Simulation summary

Within DFT-r2SCAN, AgOF (P-1) is found to have a formation energy per atom of -0.73 eV/atom.
Within r2SCAN+rVV10, the (412) surface of SrPtSi (P213) is found to have a surface energy of 1.38 J/m2.